Calculations on the reaction AlH2(N(CH3)2)* → AlH2* + N(CH3)2* on Al/Rh-terminated RhAl(110) with harmonic transition-state theory on rev-vdW-DF2 (remark: this method missed its lab check on barriers) yield a log10 of the forward rate constant in s⁻¹ (200 °C) of 2.0, a log10 of the forward rate constant in s⁻¹ (300 °C) of 3.5, a log10 of the forward rate constant in s⁻¹ (400 °C) of 4.6, a log10 of the backward rate constant in s⁻¹ (300 °C, per site at unit coverages) of 10.8 and a log10 of the reaction probability per collision from the gas (300 °C) of 0.0.
Calculations on an Al atom (bonded to O and 2 C, and to O of the surface) of intact adsorbed AlMe2(OiPr) on α-cristobalite SiO2(101) surface with 2.4 OSi(CH3)3 and 2.4 OH groups per nm² (at a coverage of 0.61/nm²) with PBEsol ΔSCF on r2SCAN+rVV10 geometries (remark: its lab check passed, but had no case like this; one of several forms of this termination; its calibration, in a metal, may not carry over) yield a core-level Al 2p3/2 binding energy (from the vacuum level of the adsorbate-free surface, calibrated to one measured line) of 77.43 eV.
With RPBE ΔSCF on r2SCAN+rVV10 geometries, we obtain for a C atom (bonded to 2 H, C and S) of intact adsorbed BuSH on clean (110) surface of RuAl (at a coverage of 1.00/nm²) (remark: not checked against measurements; at best metastable, as a reacted form is lower) a core-level C 1s binding-energy shift (relative to C bonded to 2 H, C and S in gaseous BuSH, after adding the adsorbate-free surface's work function) of -1.66 eV.
Calculations on an H atom (of a hydroxyl; nearest O at 0.983 and 1.80 Å; its O has Ga at 2.02 Å (which has 5 O), In at 2.28 Å (6 O), In at 2.33 Å (5 O)) at interstitial H (charge +1; as a hydroxyl; nearest metals In at 2.5 Å, In at 2.7 Å, In at 2.7 Å, Ga at 2.7 Å and Ga at 2.8 Å) in amorphous InGaZnO4 with HSE06 on r2SCAN geometries (remark: such values missed their lab check, which had only other elements; a learned potential made the glass) yield a quadrupole coupling C_Q of ²H of 0.241 MHz and a field-gradient asymmetry η of 0.07.
With PBEsol + Boltzmann transport with a constant mean free path, we obtain for D024 TiPd3 [P6_3/mmc] (crystal structure from r2SCAN) (remark: not checked against measurements) a transverse orbital magnetoresistance Δρ/ρ (averaged over three axes, with field times mean free path at 100 T nm) of 0.86 %, a transverse orbital magnetoresistance Δρ/ρ (averaged over three axes, with field times mean free path at 1000 T nm) of 42 %, a longitudinal orbital magnetoresistance Δρ/ρ (averaged over three axes, with field times mean free path at 100 T nm) of 0.18 % and a longitudinal orbital magnetoresistance Δρ/ρ (averaged over three axes, with field times mean free path at 1000 T nm) of 6.4 %.
Calculations on the AlH3⁻ + PH3 channel of dissociative attachment to AlH3(PH3) in the gas phase with CCSD(T)//ωB97X-D3(BJ) (remark: not checked against measurements) yield a thermochemical threshold energy at 0 K of 0.18 eV.
Calculations on interstitial Si in ceria (CeO2) [Fm-3m] with r2SCAN with HSE06 band edges + a polaron self-interaction correction (remark: a lower state may be missing; an unsure finite-size correction; such peaks were too low in GaN) yield an emission peak if radiative (hole capture at charge +3) of 2.34 eV.
With transition-state theory on rev-vdW-DF2//r2SCAN+rVV10, we obtain for bis(ethylcyclopentadienyl)ruthenium adsorbed on bare Ru(0001) (1.01 nm² cell) (remark: this method missed its lab check on desorption; crowded by its periodic images; the adsorbed molecule has a nearly broken bond) a Arrhenius activation energy of molecular desorption (250 °C) of 2.31 eV, a log10 of the rate constant of molecular desorption in s⁻¹ (150 °C) of -9.2, a log10 of the rate constant of molecular desorption in s⁻¹ (250 °C) of -3.9, a log10 of the rate constant of molecular desorption in s⁻¹ (350 °C) of -0.3 and a log10 of the rate constant of molecular desorption in s⁻¹ (450 °C) of 2.2.
Measurements on Ir (phase not stated) find a work function of 5.4 eV (value at 0 K, vacuum thermionic emission). With r2SCAN+rVV10 on rescaled PBEsol geometries, we obtain for a (401) slab of iridium (Ir) [Fm-3m] (miscut from (100), without reconstruction) (remark: not checked against measurements) a work function of 5.4 eV.
With transition-state theory on optB88-vdW//r2SCAN+rVV10, we obtain for the reaction Mo(MeCp)(CO)2(NO) → O* + C8H7MoNO2* (Mo(MeCp)(CO)2(NO) = dicarbonyl(methylcyclopentadienyl)(nitrosyl)molybdenum) at a full inhibitor layer of acetylacetone (enol) (bound by Hacac → C5H7O2* + ½ H2; 3.4 per nm²), less one molecule per cell, on bare TiN(100) (1.78 nm² cell, gas at 10 Pa) (remark: not checked against measurements; from a constrained structure, not a true saddle; the rate leaves out the wait in a deeper state, so may be far too fast; the top may be a constrained point on the way into the layer; with estimated vibrations) a log10 of the net rate per site in s⁻¹, ignoring competing reactions (150 °C) of -3.4, a log10 of the net rate per site in s⁻¹, ignoring competing reactions (250 °C) of -3.3 and a log10 of the net rate per site in s⁻¹, ignoring competing reactions (350 °C) of -3.2.
Calculations on P21/c HfO2 doped with 25% Zr on cation sites, the dopants filling adjacent cation planes in turn perpendicular to the b axis of the polar phase (σ = 0, Hf24Zr8O64 supercell) with r2SCAN+rVV10 yield a density of 9.098 g/cm³ and an effective polar phonon frequency of 347 cm-1.
Calculations on gaseous GaCl(NH3) (name: amminechlorogallium) with ωB97X-D3(BJ) yield a zero-point energy of 1.038 eV, a lowest harmonic wavenumber of 27 cm-1 and a highest harmonic wavenumber of 3635 cm-1.